Computed values

PET-OMat-S (machine-learned potential) run on STe5Zn6 (P3m1), +3% biaxial strain parallel to (10-10) finished: volume = 29.1 Å³ per atom